Simulation summary

An arsenic-for-phosphorus substitution (3-fold site) in trigonal Al5BN4P2 in #156 (substitution level 1/8) was studied in r2SCAN (remark: doubtful: it includes the strain energy of another functional's geometry), where its ΔE_sub equals 0.6 eV.